Ir1 Mo2 Rh1 in Pmm2, orthorhombic, neutral vacancy on the Rh sublattice, 32-atom cell, from the pure elements; PET-OMat-S (machine-learned potential); defect formation energy 3.04 eV
NaAg2Bi3ZrS8 in C2/m; r2SCAN+rVV10 (remark: doubtful: it includes the strain energy of another functional's geometry); ΔHf -0.81 eV atom⁻¹
Ca1 K2 S4 Sn2 in C2/m, monoclinic; SevenNet-l3i5 (machine-learned potential); lowest optical-branch frequency at the BZ center (negative for an imaginary mode) 37.83 cm⁻¹
ordered In0.8Al0.2P0.4As0.6 in Cm, monoclinic, (0 1 0)-oriented surface, 8.4 Å film; rMS-RPBEl (remark: doubtful: it includes the strain energy of another functional's geometry); γ_surf 0.49 J m⁻²
Te6 Ti2 Zr1 in P-31m, trigonal, ultrathin sheet, 2 layers; DFT (LDA); workfunction 5.19 eV
Co1 Ni1 Pt2 in P4/mmm, tetragonal, (1 1 0)-oriented surface, 5.7 Å film; DFT-r2SCAN; γ_surf 2.19 J m⁻²
Hf2TiTaN in P4/mmm, neutral Ta vacancy, 40-atom cell; r2SCAN+SOC; density of states N(E) averaged over approximately EF ± 0.4 eV 0.680 states/eV per atom
As1 Ba1 Na3 Sb2 Sr2 in Amm2, orthorhombic; PET-MAD-S 1.6 (machine-learned potential); transverse sound velocity vt of the polycrystalline aggregate 2.332 km/s; θD from elastic constants 242.9 K
C1 Ga2 N1 Ti4 in P-3m1, trigonal; r2SCAN+SOC; density of states N(E) averaged over approximately EF ± 0.4 eV 0.385 states/eV per atom
YSc2Pt9 in P4/mmm, W substituting for Sc, 1 in 4; BEEF-vdW (remark: doubtful: it includes the strain energy of another functional's geometry); substitutional energy 2.87 eV
rhombohedral As2Te3, Li incorporated on the As sublattice, 1 in 14; r2SCAN+rVV10; unit cell dimension a 4.039 Å; c lattice constant 29.74 Å; average nearest-neighbor distance at the 6-coordinate dopant site 2.941 Å; lattice volume change on a per-atom basis -0.924 %
As2 Pd1 Zr1 in P4/nmm, tetragonal; DFT-PBEsol; density of states N(E) averaged over approximately EF ± 0.2 eV 0.566 states/eV per atom
Au3 Pd1 Sn6 in P21/c, monoclinic, (0 0 1)-oriented surface, 14.4 Å film; BEEF-vdW (remark: doubtful: it includes the strain energy of another functional's geometry); γ_surf 0.62 J m⁻²
ordered RuGe0.2Si0.8 in P4/mmm, tetragonal; PET-OMAD-S (machine-learned potential); Hill-averaged shear modulus GH 106.7 GPa; E_VRH 279.1 GPa; elastic stiffness c11 438.1 GPa; elastic stiffness c12 145.2 GPa; elastic stiffness c13 147.8 GPa; elastic stiffness c33 430.5 GPa
Au1 La2 Mg4 Pd1 in Amm2, orthorhombic, neutral La on the Mg site (next to 1 Au, 5 La, 4 Mg and 2 Pd), 32-atom cell; DFT-PBEsol; density of states N(E) averaged over approximately EF ± 0.4 eV 0.672 states/eV per atom
Y4Ag3Ga in R-3m, neutral Ag vacancy (site 1 of 2), 32-atom cell; DFT-PBEsol; density of states N(E) averaged over approximately EF ± 0.4 eV 0.905 states/eV per atom
HP-Bi2O3, Cd incorporated on the Bi sublattice (5-fold site), 6.25% Cd; DFT-r2SCAN (remark: doubtful: the cells may differ in a second way, such as a distortion that only some of them made, so their differences needn't come from the stated change); average nearest-neighbor distance at the 5-coordinate dopant site 2.327 Å
Ge1 N1 Sr2 Zn1 in P21/m, monoclinic; DFT-PBEsol; lowest optical-branch frequency at the BZ center (negative for an imaginary mode) 53.84 cm⁻¹
BaPd5 in P6/mmm, Cs substituting for Ba, 1 in 6; DFT-r2SCAN; substitutional energy 3.14 eV
Ca3 Mg4 in P63/m, hexagonal, (10-10)-oriented surface, 8.1 Å film; AM05; density of states N(E) averaged over approximately EF ± 0.2 eV 0.759 states/eV per atom
Ag2 Au1 In1 in P3m1, trigonal, (11-20)-oriented surface, 7.5 Å film; DFT-r2SCAN; average nearest-neighbour interatomic distance 2.811 Å; distance between the top and bottom atomic planes of the slab 6.952 Å; minimum interatomic distance 2.774 Å
Co3 Cr1, (0001) surface slab, about 8 Å thick, with Ir for the outermost Co; PBEsol+SOC (remark: doubtful); maximum atom-resolved spin moment 0.448 Bohr magnetons
As2 Cr1 in Pnn2, orthorhombic, neutral vacancy on the As sublattice, 36-atom cell; DFT-r2SCAN (remark: doubtful: the moment doesn't fit the electron count, so bands are partly filled on this k-mesh); total spin magnetic moment of the cell 0.852 Bohr magnetons; maximum atom-resolved spin moment 3.004 Bohr magnetons
Ca2 Co1 In8 in P4/mmm, tetragonal, neutral vacancy on the Ca sublattice, 33-atom cell; DFT (LDA); density of states N(E) averaged over approximately EF ± 0.4 eV 0.520 states/eV per atom
Cu1 Mg1 P2 Y1 in P3m1, trigonal, (11-20)-oriented surface, 16.0 Å film; WC; electron affinity χ 3.16 eV
ordered InP0.4As0.2Sb0.4 in Imm2, orthorhombic, (1 0 0)-oriented surface, 8.7 Å film; DFT (LDA); ionization potential (IP) 5.02 eV
C2 N5 V2 W5 in P3m1, trigonal, Ti incorporated on the W sublattice (site 3 of 5), 6.67% Ti; DFT-r2SCAN; unit cell dimension a 2.850 Å; c lattice constant 19.50 Å; average nearest-neighbor distance at the 6-coordinate dopant site 2.174 Å; lattice volume change on a per-atom basis -0.212 %
Cs4 Cu1 Rb1 Sb2 in R-3m, rhombohedral, (11-20)-oriented surface, 12.7 Å film; DFT-HSE06; computed lowest direct bandgap 0.722 eV
Co2 Mn1 Pt5 in Fmm2, orthorhombic; MGGAC; density of states N(E) averaged over approximately EF ± 0.4 eV 0.626 states/eV per atom; spin polarization ratio near the Fermi energy -31.82 %; maximum atom-resolved spin moment 4.058 Bohr magnetons
ordered Cd0.25Zn0.75Te in P1, triclinic; DFT-HSE06; computed widest DOS gap near the Fermi level EF 1.917 eV; computed energy gap between occupied and unoccupied states 1.917 eV
Ni5 Sb2 in P-1, triclinic, Bi incorporated on the Sb sublattice (10-fold site), 1 in 8; SevenNet-0 (machine-learned potential) (remark: doubtful); substitutional energy 0.86 eV
orthorhombic BaSi2; r2SCAN+D4; computed widest DOS gap near the Fermi level EF 0.997 eV; computed energy gap between occupied and unoccupied states 0.997 eV [observed: band gap 1.3 eV (orthorhombic BaSi2 type, 300 K, indirect)]